DFT results

Ti at the Σ3 (112)[1-10] symmetric tilt grain boundary in fcc Ir (1.38 solute atoms per nm²) was studied in RPBE (remark: the same calculation in r2SCAN missed its lab check; the solute's site lies off the boundary plane), where its ΔE_seg of the lowest-energy segregation site vs. the most stable bulk Ir site (negative = favourable) equals 0.08 eV.

interfacial diffusion of C along the Ti-terminated Ir(111)–TiN(111) coincidence boundary (16:13 heterointerface supercell, azimuthal angle 13.9°, misfit strain of 0.8% and 0.8% accommodated in TiN) was studied in DFT-PBEsol (remark: the same calculation in r2SCAN missed its lab check; an idealized interface; metastable, as the host can rebuild around the defect), where its segregation energy, E_seg, with respect to the most stable bulk site in Ir (negative for attraction) equals -2.19 eV.